DFT results

r2SCAN+rVV10 run on SOCl2/H/Si0.5Ge0.5(100)-(2×1) with 1 ML H, i.e. one H per surface dimer atom, coverage 0.82 per nm², intact (remark: one random arrangement of the alloy; at best metastable, as a reacted form is lower in r2SCAN+rVV10) finished: shortest nonbonded S···H distance between adsorbate S and surface H = 2.78 Å, largest Δd(S-O) on adsorption = 0.005 Å, largest Δd(S-Cl) on adsorption = 0.004 Å
r2SCAN+rVV10 run on PhSH adsorbed on diamond(100)-(2×1), with one H on each dimer atom, coverage 0.99 per nm², intact finished: shortest nonbonded S···H distance between adsorbate S and surface H = 2.88 Å
r2SCAN+rVV10 run on SF4 on mono-H-terminated Si(100)-(2×1), both dimer atoms carrying one H each, coverage 0.85 per nm², intact (remark: at best metastable, as a reacted form is lower in r2SCAN+rVV10) finished: shortest nonbonded S···H distance between adsorbate S and surface H = 2.69 Å, largest Δd(S-F) on adsorption = 0.032 Å